DFT results

| crystal | system | theory | remark | result |
|---|---|---|---|---|
| hydroxylated monoclinic HfO$_2$($\bar{1}$11) surface (2.3 terminal OH/nm², 2.3 bridging OH/nm²) | F atom (in C2F3O2; bonded to C; one of 3 alike) of reacted CF3COOH (split into C2F3O2 (on Hf) and H (on O)), surface coverage 0.76 nm⁻² | r2SCAN ΔSCF on r2SCAN+rVV10 geometries | not checked against measurements; other products may be lower | F 1s binding energy shift relative to F bonded to C in gas-phase CF$_3$COOH -1.03 eV; ΔBE_initial(F 1s) vs. F bonded to C in CF$_3$COOH(g) -0.16 eV; electronic relaxation part of the fluorine 1s XPS shift, referenced to F attached to C in CF$_3$COOH vapour -0.87 eV |
| non-crystalline SiO$_2$ carrying 4.1 OH per nm² of surface | F atom (in a molecule with no bond to the surface; bonded to Cl) of intact adsorbed ClF3, surface coverage 0.69 nm⁻² | r2SCAN ΔSCF on r2SCAN+rVV10 geometries | not checked against measurements; one small patch, and a learned potential made the glass; the surface is metastable, as it has a lower form; less sure, as electrons probably drifted into a level that the hole pulls down | ΔBE(F 1s) vs. F bonded to Cl at 1.61 Å in ClF$_3$(g) -1.61 eV; final-state (screening) part of the F 1s shift (relative to F bonded to Cl in gaseous ClF3, 1.61 Å from its heavy neighbour) -1.47 eV |